Computed values

As substituting for Bi in Ti4C3Bi (P63/mmc) (25% As) was studied in PBEsol, where its near-Fermi-level density of states (DOS, window half-width ≈ 0.4 eV) equals 0.438 states/eV per atom.

A W atom occupying an Y lattice site (17-fold site) in YSi<sub>3</sub> (I4/mmm) (1/8 substitution) was studied in optB86b-vdW, where its near-Fermi-level density of states (DOS, window half-width ≈ 0.4 eV) equals 0.397 states/eV per atom.

Ta2Re5 (C2/m) was studied in r2SCAN+SOC, where its near-Fermi-level density of states (DOS, window half-width ≈ 0.4 eV) equals 0.656 states/eV per atom.

Within rev-vdW-DF2, a neutral Mo-site vacancy in MoNb<sub>4</sub>CN<sub>4</sub> (P3m1) (calculated in a cell of 40 atoms) is found to have a near-Fermi-level density of states (DOS, window half-width ≈ 0.4 eV) of 0.304 states/eV per atom.

Within r2SCAN, B substituting for O in LaCr4Cu3O12 (Im-3) (1 in 24) (remark: doubtful) is found to have a near-Fermi-level density of states (DOS, window half-width ≈ 0.4 eV) of 0.331 states/eV per atom, a spin polarization ratio near the Fermi energy of 76.49 %, a net magnetic moment of the simulation cell (spin only) of 19 μ_B and a largest on-site spin moment of 2.295 μ_B.

Hf<sub>3</sub>Si (I-4) was studied in r2SCAN, where its near-Fermi-level density of states (DOS, window half-width ≈ 0.4 eV) equals 0.805 states/eV per atom.

I substituting for Te in AgInSeTe (R3m) (1 in 7) was studied in PBEsol, where its near-Fermi-level density of states (DOS, window half-width ≈ 0.4 eV) equals 0.242 states/eV per atom.

Within mBEEF, a Sc atom occupying a Ti lattice site in delta-TiN (3.7% Sc doping) is found to have a near-Fermi-level density of states (DOS, window half-width ≈ 0.4 eV) of 0.394 states/eV per atom.

CdZn<sub>3</sub>Pd<sub>20</sub> (I4/mmm) was studied in PBEsol, where its near-Fermi-level density of states (DOS, window half-width ≈ 0.4 eV) equals 1.197 states/eV per atom and its energy of mixing ΔE<sub>mix</sub> (reference states: Pd<sub>5</sub>Zn and Pd<sub>5</sub>Cd, both in space group P4/mmm) equals 11.77 meV atom⁻¹.

Within BLYP, GaRh<sub>2</sub>V (I4/mmm) is found to have a near-Fermi-level density of states (DOS, window half-width ≈ 0.4 eV) of 0.854 states/eV per atom, a spin polarization ratio near the Fermi energy of 37.12 % and a largest on-site spin moment of 0.454 μ_B.

Within r2SCAN-L, a neutral Pd-site vacancy in PdZr<sub>2</sub>Sb<sub>3</sub> (P-4m2) (calculated in a cell of 24 atoms) is found to have a near-Fermi-level density of states (DOS, window half-width ≈ 0.4 eV) of 0.509 states/eV per atom.

Neutral Au on the In site in InAu<sub>6</sub>Cr (P4/mmm) (calculated in a cell of 32 atoms) was studied in HSE12s (remark: not the ground state), where its near-Fermi-level density of states (DOS, window half-width ≈ 0.4 eV) equals 0.285 states/eV per atom, its spin polarization ratio near the Fermi energy equals 1.05 %, its net magnetic moment of the simulation cell (spin only) equals 18.25 μ_B and its largest on-site spin moment equals 4.253 μ_B.

A neutral Y vacancy (site 2 of 2) in Y4SnC2Bi (P-6m2) (32-atom cell) was studied in r2SCAN (remark: doubtful), where its near-Fermi-level density of states (DOS, window half-width ≈ 0.4 eV) equals 0.414 states/eV per atom.

The neutral N interstitial in Rh<sub>3</sub>Ir<sub>3</sub>Mo<sub>2</sub> (P-6m2) (calculated in a cell of 24 atoms) was studied in r2SCAN, where its near-Fermi-level density of states (DOS, window half-width ≈ 0.4 eV) equals 0.742 states/eV per atom.

A Fe atom occupying a Rh lattice site in Rh<sub>2</sub>BaP<sub>2</sub> (I4/mmm) (1/10 substitution) was studied in HSE06, where its near-Fermi-level density of states (DOS, window half-width ≈ 0.4 eV) equals 0.398 states/eV per atom.

Within LDA, neutral Ni on the Ti site in orthorhombic NiTiSi (Pnma) (calculated in a cell of 24 atoms) is found to have a near-Fermi-level density of states (DOS, window half-width ≈ 0.4 eV) of 0.687 states/eV per atom.

A Ge atom occupying a Si lattice site in CuYSi (P6<sub>3</sub>/mmc) (1/8 substitution) was studied in optPBE-vdW, where its near-Fermi-level density of states (DOS, window half-width ≈ 0.4 eV) equals 0.459 states/eV per atom.

Within r2SCAN+SOC, A-site-ordered perovskite Mn<sub>4</sub>Cu<sub>3</sub>EuO<sub>12</sub> (remark: not the ground state) is found to have a near-Fermi-level density of states (DOS, window half-width ≈ 0.4 eV) of 0.278 states/eV per atom, a largest on-site spin moment of 6.003 μ_B and a largest magnitude of the atomic orbital moment μ<sub>L</sub> of 0.433 μ_B.

LiSnS2 (R-3m) was studied in HSE06, where its near-Fermi-level density of states (DOS, window half-width ≈ 0.4 eV) equals 0.309 states/eV per atom.

Within r2SCAN, a Pb atom occupying a Mg lattice site (6-fold site) in Mg<sub>5</sub>Sr (P6/mmm) (3.33% Pb doping) is found to have a near-Fermi-level density of states (DOS, window half-width ≈ 0.4 eV) of 0.515 states/eV per atom.

Within PBEsol, Mn substituting for Fe (site 3 of 3) in Fe6CoPt (P4/mmm) (16.7% Mn) is found to have a near-Fermi-level density of states (DOS, window half-width ≈ 0.4 eV) of 1.014 states/eV per atom, a spin polarization ratio near the Fermi energy of -5.43 %, a net magnetic moment of the simulation cell (spin only) of 17.76 μ_B and a largest on-site spin moment of 2.611 μ_B.

CdLiRb<sub>2</sub>F<sub>6</sub> (Fm-3m) was studied in PBEsol, where its near-Fermi-level density of states (DOS, window half-width ≈ 0.4 eV) equals 0.571 states/eV per atom.

A Zn atom occupying a Pt lattice site in PtFe<sub>4</sub> (I4/m) (1/5 substitution) was studied in r2SCAN+rVV10, where its near-Fermi-level density of states (DOS, window half-width ≈ 0.4 eV) equals 0.509 states/eV per atom, its spin polarization ratio near the Fermi energy equals -44.83 %, its net magnetic moment of the simulation cell (spin only) equals 58.2 μ_B and its largest on-site spin moment equals 2.974 μ_B.

Within MGGAC, PdBiSe (P213) is found to have a near-Fermi-level density of states (DOS, window half-width ≈ 0.4 eV) of 0.383 states/eV per atom.

Within rev-vdW-DF2, Ti substituting for Ca in CaNiAsN (P4/nmm) (1 in 8) is found to have a near-Fermi-level density of states (DOS, window half-width ≈ 0.4 eV) of 0.378 states/eV per atom.

Within r2SCAN+rVV10, an Au atom occupying a Zn lattice site in Zn<sub>2</sub>IrMg<sub>2</sub> (C2/c) (1/12 substitution) is found to have a near-Fermi-level density of states (DOS, window half-width ≈ 0.4 eV) of 0.316 states/eV per atom.

Within LDA, a Bi atom occupying a Sn lattice site in SnIr<sub>2</sub>Ba<sub>2</sub>Si (P4mm) (1/4 substitution) is found to have a near-Fermi-level density of states (DOS, window half-width ≈ 0.4 eV) of 0.591 states/eV per atom.

Co substituting for Pt (4-fold site) in Ca2TiPt3Si4 (C222) (1 in 9) was studied in PBEsol, where its near-Fermi-level density of states (DOS, window half-width ≈ 0.4 eV) equals 0.539 states/eV per atom.

A Zn atom occupying a Li lattice site (14-fold site) in Al<sub>4</sub>MgLi<sub>3</sub> (P-4m2) (1/12 substitution) was studied in rev-vdW-DF2, where its near-Fermi-level density of states (DOS, window half-width ≈ 0.4 eV) equals 0.311 states/eV per atom.

Within PBEsol, neutral Mo on the vanadium site in Mo<sub>7</sub>V<sub>2</sub> (P-3m1) (calculated in a cell of 36 atoms) is found to have a near-Fermi-level density of states (DOS, window half-width ≈ 0.4 eV) of 0.579 states/eV per atom.

A neutral H interstitial in Y6SnP2S3 (P-1) (36-atom cell) was studied in HSE06, where its near-Fermi-level density of states (DOS, window half-width ≈ 0.4 eV) equals 0.259 states/eV per atom.

An Au atom occupying a Ni lattice site in Al<sub>4</sub>NiPt<sub>2</sub>Ru (I4/mmm) (1/4 substitution) was studied in PBEsol, where its near-Fermi-level density of states (DOS, window half-width ≈ 0.4 eV) equals 0.334 states/eV per atom.